DFT results

SevenNet-0 (machine-learned potential) predicts that trigonal intermetallic MnFePt (space group P3m1) (remark: not the ground state) has a formation energy of -0.02 eV/atom.